Computed values

compound; symmetry; system; method; remark; result
orthorhombic NaTaO3; Pnma; (101) surface; r²SCAN; -; surface energy 1.10 J/m²
CeTh7O16; R-3m, rhombohedral; -; r²SCAN; without LO-TO splitting; highest zone-center phonon 569 cm⁻¹